reaction Mo((CH3)3CN)2(N(CH3)2)2(g) + 7/2 CH3OH(g) → Mo(s) + 4 HN(CH3)2(g) + 7/2 CO(g) + 4 CH4(g) | RPBE//rev-vdW-DF2 (remark: this method missed its lab check, putting depositions too far uphill) | electronic reaction energy ΔE_r: 0.79 eV | reaction free energy ΔG(T = 200 °C, p_i = 1 bar for each gas): -4.56 eV | reaction free energy ΔG(T = 300 °C, p_i = 1 bar for each gas): -5.57 eV | reaction free energy ΔG(T = 400 °C, p_i = 1 bar for each gas): -6.55 eV
reaction Ru(acac)3(g) + 24 O3(g) → Ru(s) + 15 CO2(g) + 21/2 H2(g) + 24 O2(g), acac: acetylacetonate | r²SCAN+rVV10//rev-vdW-DF2 (remark: this method missed its lab check, putting depositions too far uphill) | electronic reaction energy ΔE_r: -86.98 eV | reaction free energy ΔG(T = 200 °C, p_i = 1 bar for each gas): -104.35 eV | reaction free energy ΔG(T = 300 °C, p_i = 1 bar for each gas): -107.62 eV | reaction free energy ΔG(T = 400 °C, p_i = 1 bar for each gas): -110.87 eV